Simulation summary

rhombohedral Ba$_{4}$PuRu$_{3}$O$_{12}$ [R$\bar{3}$m, rhombohedral] | r2SCAN+U | calculated band gap with SOC 0.00 eV
trigonal SrMgAu$_{2}$Zn$_{2}$ [P$\bar{3}$m1, trigonal] | r2SCAN meta-GGA | calculated band gap with SOC 0.00 eV
monoclinic La$_{8}$Si$_{3}$Sb$_{3}$ [C2, monoclinic] | r2SCAN+rVV10 | calculated band gap with SOC 0.00 eV
hexagonal BaCaSn$_{6}$ [P$\bar{6}$m2, hexagonal] | r2SCAN meta-GGA | calculated band gap with SOC 0.00 eV